Computed values

| crystal | symmetry | case | lab value | theory | remark | result |
|---|---|---|---|---|---|---|
| tantalum diarsenide | C2/m | phosphorus atom occupying an arsenic lattice site (5-fold site), with 8.33% phosphorus | - | PBEsol | - | theoretical E_LUMO − E_HOMO 0.000 eV |
| beta-gallium oxide | - | - | formation enthalpy = -1089.1 kJ/mol (β, monoclinic) | r2SCAN | - | E_f -2.09 eV/atom |
| wilkmanite (trinickel tetraselenide) | C2/m | bromine atom occupying a selenium lattice site (4-fold site), 1 in every 16 substituted | - | PET-OMAD-S (machine-learned potential) | - | ΔE_sub 0.30 eV |
| ScTaGaAl | - | (110)-cut slab, thickness t ≈ 7 Å (ordered-cell indices) | - | PBEsol | - | a-axis length 4.960 angstrom; cell parameter along the b axis 5.845 angstrom; mean NN distance 2.720 angstrom; thickness between the outermost atoms 5.145 angstrom |
| tin diselenide | - | 2D slab | - | LDA | - | CBM depth below vacuum 5.47 eV |
| Sn2AuAg4In5 | Cm | - | - | PET-MAD-S 1.6 (machine-learned potential) | - | E_f 0.00 eV/atom |
| hcp copper | - | substitutional gold, 1 in every 36 substituted | - | PBEsol | - | electronic density of states near the Fermi level (within about 0.4 eV) 0.303 states/eV per atom |
| TaNb5N6 | Pmm2 | hafnium atom occupying a niobium lattice site (site 3 of 3), with 10% hafnium | - | HSE06 | - | theoretical E_LUMO − E_HOMO 0.000 eV |
| RbHg4As3 | P4/mmm | - | - | WC | - | electronic density of states near the Fermi level (within about 0.4 eV) 0.383 states/eV per atom |
| Al6As5P | Cm | - | - | PBEsol | doubtful | electron effective mass 0.31 m_0 |
| TiB | Pnma | Hf substituting for Ti, 25% Hf | - | PBEsol | - | a-axis length 6.176 angstrom; cell parameter along the b axis 3.081 angstrom; cell parameter along the c axis 4.629 angstrom; average bond length at the dopant site (7 nearest neighbors) 2.453 angstrom; relative change in volume per atom 5.843 % |
| InAl5N6 | R3 | neutral N vacancy (site 4 of 4), 24-atom cell, from the pure elements | - | r2SCAN | - | E_f 6.63 eV |
| NbMo2ReS8 | Pm | - | - | PBE+D3(BJ) | - | hole conductivity effective mass (directional harmonic mean) 0.819 m_0 |
| CsNaF2(11-20) | R-3m | film 3.8 angstroms in thickness | - | PBE | - | CBM depth below vacuum 1.00 eV |
| AgCuIn2Te4 | I-4 | germanium atom occupying an indium lattice site (site 1 of 2), 1 in every 8 substituted | - | PBEsol | - | a-axis length 6.296 angstrom; cell parameter along the c axis 12.58 angstrom; average bond length at the dopant site (4 nearest neighbors) 2.772 angstrom; relative change in volume per atom -0.553 % |
| ReSSe | - | 2D slab | - | PBEsol | doubtful | E_vac − EF 4.20 eV |